Simulation summary

[r²SCAN+rVV10] Ta adatom on free-standing O-doped 1H-WS2 monolayer (one upper-face S replaced by O) (remark: not checked against measurements; a trap on the path costs more to leave; from below, a trap on the path costs more to leave): Eb(top→bottom) through the sheet, referenced to the landing site = 2.97 eV, through-sheet diffusion barrier from below, starting at the landing site = 1.76 eV
[RPBE on r²SCAN+rVV10 geometries] one Cr atom on free-standing monolayer 1H-MoS2 with two neighbouring S vacancies in the upper face (remark: not checked against measurements; assumes that the spin changes freely): Eb(top→bottom) through the sheet, referenced to the landing site = 2.89 eV, through-sheet diffusion barrier from below, starting at the landing site = 1.96 eV
[HSE06+rVV10 on r²SCAN+rVV10 geometries] Ir/1H-MoTe2 monolayer with one upper-face Te monovacancy (one Ir atom, no substrate) (remark: not checked against measurements): Eb(top→bottom) through the sheet, referenced to the landing site = 3.29 eV, through-sheet diffusion barrier from below, starting at the landing site = 0.08 eV
[RPBE on r²SCAN+rVV10 geometries] Cu/1H-WS2 monolayer with one upper-face S monovacancy (one Cu atom, no substrate) (remark: not checked against measurements): Eb(top→bottom) through the sheet, referenced to the landing site = 5.84 eV, through-sheet diffusion barrier from below, starting at the landing site = 4.61 eV